Computed values

With PBE, we obtain for the neutral aluminum vacancy (V_Al) (next to 8 Al and 4 Co) in CoAl5 (P2/m, no. 10) (+2% equibiaxial strain in (001) ∥ cubic {111}, supercell size: 24 atoms) an electronic density of states near the Fermi level (within about 0.4 eV) of 0.469 states/eV per atom.

With PBEsol, we obtain for gold at the magnesium position (Au_Mg) in MgFe2SnO6 (R3, no. 146) (1 in every 4 substituted) a total spin moment per cell of 1 μ_B and a largest on-site spin moment of 3.682 μ_B.

Calculations on antimony at the germanium position (Sb_Ge) in Li2PbGeS4 (I-42m, no. 121) (1 in every 4 substituted) with mBJ yield a total spin moment per cell of 1 μ_B and a largest on-site spin moment of 0.153 μ_B.

Calculations on PtPdGeSi (P21/m, no. 11) with LDA (remark: doubtful: it includes the strain energy of another functional's geometry) yield a ΔE_f of -0.58 eV/atom.

Calculations on TiSnS4 (Imma, no. 74) with PET-MAD-S 1.6 (machine-learned potential) yield a ΔE_f of -1.00 eV/atom.

With LDA, we obtain for SrAlGe (P-6m2, no. 187) (remark: doubtful: it includes the strain energy of another functional's geometry) a ΔE_f of -0.50 eV/atom.

Calculations on a slab cut parallel to the (10-10) plane of SrIn2 (~9 Å thick) with PBEsol yield a calculated electronic band gap of 0.00 eV.

Calculations on Hf substituting for Pa in Pa3Sb4 (I-43d) (1 in 12) with PBEsol yield an energy of substitution of 0.46 eV.

Calculations on tin at the antimony position (Sn_Sb) (next to 3 Al and 1 In) in In4AlP3Sb2 (Cm, no. 8) (1 in every 6 substituted) with r2SCAN yield an energy of substitution of 1.27 eV.

With PBE, we obtain for a (110)-oriented surface of GeSe2 (I-42d, no. 122) (8.5-Å-thick slab) a mean nearest-neighbour distance of 2.318 angstrom, a vertical distance between the film's topmost and bottommost nuclei of 8.742 angstrom and a shortest interatomic contact of 2.178 angstrom.

With PBEsol, we obtain for a (100)-oriented surface of BaSrHfZrO6 (I-4, no. 82) (5.9-Å-thick slab) a conduction band minimum below the vacuum level of 1.40 eV.

Calculations on HfZrCSi (Pmc21, no. 26) with optB88-vdW (remark: doubtful: it includes the strain energy of another functional's geometry) yield a mixing enthalpy with respect to Pmc21 Zr2CSi and Pmc21 Hf2CSi of 1.363 meV atom⁻¹.

With MS2, we obtain for Ga7Te10 (R32) a calculated largest gap near E_F of 1.120 eV and a calculated E_gap (HOMO-LUMO) of 1.120 eV.

Calculations on the (010) surface of AlGaAs2 (Cm) (17.9 Å film) with rVV10 yield a calculated E_g (direct) of 1.313 eV.

With PBE, we obtain for silicon at the zirconium position (Si_Zr) in monoclinic ZrO2 (1 in every 8 substituted) an a-axis lattice constant of 5.142 angstrom, a cell parameter along the b axis of 5.121 angstrom, a lattice constant c of 5.421 angstrom, an average distance from the dopant site to its 7 nearest neighbors of 2.071 angstrom and a ΔV_atom/V_atom of -2.370 %.

Experiment gives CdSe (hexagonal, P63mc) an electron affinity of 4.95 eV. Calculations on a (10-10)-oriented surface of wurtzite CdSe (P63mc, no. 186) (14.9-Å-thick slab) with PBE yield a conduction band minimum below the vacuum level of 4.58 eV.